First-principles data

compound  symmetry  case  functional  remark  result
3C-carborundum  F-43m, #216  Li on the Si site, defect conc. 1E20/cm³, zero charge, 3 unpaired e⁻  PBEsol (partly with r²SCAN force constants) + T-matrix and Boltzmann transport  the same calculation in r2SCAN missed its lab check; leaves out scattering by the defect's spin or reorientation; may not be converged in the phonon mesh; the change in the bonds probably reaches beyond the atoms calculated; from a small supercell, whose images affect the defect strongly  lattice thermal conductivity at 300 K (with only the defect's mass change) 389 W/(m K); lattice thermal conductivity at 300 K (with only the defect's force-constant change) 195 W/(m K)
[Co(H3SiO4)2(H2O)4] in aqueous solution  -  octahedral, quartet, ligand bound by 2 O, protonated at O ×6; ligand, in any protonation state: silicate  B3LYP-D4/C-PCM with no outer waters  -  shortest bond length from Co to the ligand's O 2.029 Å; longest bond length from Co to the ligand's O 2.067 Å; shortest bond length from Co to water 2.163 Å; longest bond length from Co to water 2.218 Å